Computed values

compound	symmetry	case	theory	energy relative to the unstrained structure [meV/atom]	⟨σ_∥⟩ (tension positive) [GPa]
PbCdSnS3	P3m1	+1.5% biaxial strain in the (0001) plane, other dimensions held	DFT (r2SCAN)	4.635	2.049
In2ScYN4	C2/m, No. 12	biaxially strained by +2.4% in the (001) plane, cell otherwise fixed	DFT (r2SCAN)	18.66	9.113